Simulation summary

Q: What does DFT-PBEsol give for PdAgSn6 (R-3)?
A: The density of electronic states g(E) within roughly 0.2 eV on either side of the Fermi level is 0.455 states/eV per atom.

Q: What does DFT-PBEsol give for MnPdPtNi (Pmmm, No. 47) (remark: doubtful)?
A: The density of electronic states g(E) within roughly 0.2 eV on either side of the Fermi level is 0.935 states/eV per atom and the spin polarization near the Fermi level is 6.65 %.

Q: What does DFT-HSE06 give for Yb2AgAuIn4 (Amm2, No. 38) (uniaxial strain ∥ [010]: +3%)?
A: The density of electronic states g(E) within roughly 0.2 eV on either side of the Fermi level is 0.254 states/eV per atom.

Task: estimate the PBEsol+SOC result for Fe3Pt (P4/mmm, No. 123).
Answer: density of electronic states g(E) within roughly 0.2 eV on either side of the Fermi level 0.945 states/eV per atom, largest single-site spin moment (m_max) 2.783 μB, maximum absolute m_orb over all atomic sites 0.098 μB and energy difference ΔE with respect to the P2/m phase -19.26 meV atom⁻¹
When Fe3Pt (Cu3Au type, Pm-3m) is measured, the ordered moment is 2.7 μB (for Fe, 4.2 K, atomically ordered).

Q: What does HISS give for Au7Li (I4/mmm) (on the lattice of Au7Cu) (remark: doubtful)?
A: The density of electronic states g(E) within roughly 0.2 eV on either side of the Fermi level is 0.226 states/eV per atom.

Q: What does DFT-PBEsol give for La2Pd4GaAl3 (P-4m2) (remark: doubtful)?
A: The density of electronic states g(E) within roughly 0.2 eV on either side of the Fermi level is 0.754 states/eV per atom.

Q: What does DFT-HSE06 give for LaCoPtSi2 (P4/nmm, No. 129) (alternating spin-up and spin-down (100) planes)?
A: The density of electronic states g(E) within roughly 0.2 eV on either side of the Fermi level is 0.364 states/eV per atom and the largest single-site spin moment (m_max) is 1.667 μB.

Q: What does DFT-HSE06 give for Ti2Cu3 (P4/nmm, No. 129) (biaxially strained by +3.6% in the (001) plane, cell otherwise fixed)?
A: The density of electronic states g(E) within roughly 0.2 eV on either side of the Fermi level is 0.326 states/eV per atom, the spin polarization near the Fermi level is -0.67 %, the largest single-site spin moment (m_max) is 0.510 μB, the E_strain is 32.19 meV atom⁻¹ and the half-trace of the in-plane stress tensor (compression negative) is 9.461 GPa.

Task: estimate the DFT-HSE06 result for BaMg2Cd3 (P4/mmm, No. 123) (fixed BaMg2Au3 cell).
Answer: density of electronic states g(E) within roughly 0.2 eV on either side of the Fermi level 0.446 states/eV per atom

Task: estimate the DFT-PBEsol result for TiPd2In (P4/mmm, No. 123).
Answer: density of electronic states g(E) within roughly 0.2 eV on either side of the Fermi level 0.614 states/eV per atom, average Fermi velocity 3.333 10⁵ m/s, VRH shear modulus G 36.38 GPa, aggregate Young's modulus Y (VRH) 100.8 GPa, C11 175.5 GPa and C12 156.8 GPa

Q: What does PBEsol+SOC give for Fe4C2AsSe (P-6m2, No. 187)?
A: The density of electronic states g(E) within roughly 0.2 eV on either side of the Fermi level is 1.005 states/eV per atom, the largest single-site spin moment (m_max) is 1.477 μB and the maximum absolute m_orb over all atomic sites is 0.043 μB.

Q: What does DFT (LDA) give for Ni2PtAl3 (P3m1, No. 156) (+1% isotropic strain within the (10-10) plane)?
A: The density of electronic states g(E) within roughly 0.2 eV on either side of the Fermi level is 0.507 states/eV per atom.

Q: What does HSEsol give for InGa2 (I4/mmm, No. 139) (uniaxial strain ∥ [100]: +3%) (remark: doubtful: the k-mesh, or the interpolation on it, may be too coarse)?
A: The density of electronic states g(E) within roughly 0.2 eV on either side of the Fermi level is 0.313 states/eV per atom and the average Fermi velocity is 13.50 10⁵ m/s.

Task: estimate the DFT-PBEsol result for HfZr2N (Immm) (+0.75% biaxial strain in the (001) plane).
Answer: density of electronic states g(E) within roughly 0.2 eV on either side of the Fermi level 0.577 states/eV per atom, average Fermi velocity 3.665 10⁵ m/s, E_strain 1.930 meV atom⁻¹ and half-trace of the in-plane stress tensor (compression negative) 2.403 GPa

Q: What does DFT-PBEsol give for Ti3Ga4 (Immm) (+2% uniaxial strain along [100], other dimensions held)?
A: The density of electronic states g(E) within roughly 0.2 eV on either side of the Fermi level is 0.530 states/eV per atom, the E_strain is 2.654 meV atom⁻¹ and the uniaxial stress (tension positive) is 3.277 GPa.

Q: What does DFT (LDA) give for TlGaSTe (P3m1, No. 156) (+2% isotropic strain within the (0001) plane)?
A: The density of electronic states g(E) within roughly 0.2 eV on either side of the Fermi level is 0.093 states/eV per atom.